Within LDA, a (101)-oriented gamma-ZrH surface (P4<sub>2</sub>/mmc, no. 131) (d<sub>slab</sub> = 8.1 Å) is found to have an electron work function of 4.38 eV.